Q: What does r2SCAN give for Ta migration along the hcp Ru (10-11)[1-210] symmetric tilt GB (remark: this method missed its lab check)?
A: The segregation energy relative to the most stable site in bulk Ru (negative = favourable) is -0.37 eV.